formula, case, functional, remark, "saturation density of molecules, until sites are exhausted or further molecules bind over 0.7 eV more weakly than the first [molecules per nm²]"
a-HfO2 with a surface OH coverage of 6.7 per nm², "inhibitor layer of 1-octanethiol (bound by OctSH + OH* → C8H17S* + H2O), 1.19 nm² supercell", HSE06-D3(BJ)//r2SCAN+rVV10, r2SCAN+rVV10 missed its lab check on layers' densities and losses; one patch of a glass that a learned potential made; the full layer is unfavourable at 200 °C and 100 Pa, 2.5